DFT results

| Compound | Space group | Case | Functional | CBM effective mass [m_0] |
|---|---|---|---|---|
| Pb3CdS4 | Imma | - | MS0 | 0.27 |
| Hg₂Ag₃CuSi₂S₈ | P1, #1 | at 1 GPa | AM05 | 0.19 |